orthorhombic BaRh (No. 62), (101) facet
functional: r2SCAN
surface energy σ: 0.51 J/m^2

HfSiO4 (I41/amd), (310) surface
functional: r2SCAN
surface energy σ: 1.40 J/m^2

CaIn (Pm-3m), (111) surface
functional: r2SCAN
surface energy σ: 0.85 J/m^2

Cs2S (Fm-3m), (111) surface
functional: r²SCAN+rVV10
surface energy σ: 0.21 J/m^2

HfZr2 (C2/m), (010) surface
functional: r2SCAN
surface energy σ: 1.94 J/m^2

orthorhombic BaPbTi₂O₆ (No. 38), (010) facet
functional: r²SCAN+rVV10
surface energy σ: 1.33 J/m^2

tetragonal CsCu₄Au₆ (No. 123), (001) facet
functional: PBE
surface energy σ: 0.19 J/m^2

ThRu3B2 (P6/mmm), (11-21) surface
functional: r²SCAN+rVV10
surface energy σ: 2.42 J/m^2